DFT results

Crystal; Method; Remark; Transition-state Si–C bond length for the bond being broken [Å]; Magnitude of the TS imaginary frequency with the slab atoms held fixed [1/cm]; q_Bader(ads) at the TS [e]; ΔZPE‡ (forward) [eV]
cyclo[CH(SiH)CHCHCHCH]* → Cp(ads) + SiH* on the Si/Ti-terminated (0001) surface of Ti5Si3; rev-vdW-DF2; the program warned about an electronic state; 2.44; 199; -1.11; -0.05